Calculated properties

TiVO4 in C2221 by HSE06 hybrid DFT -> V/N 11.1 Å³ per atom
KBaBr3 in R-3 by HSE06 hybrid DFT -> theoretical energy gap 5.72 eV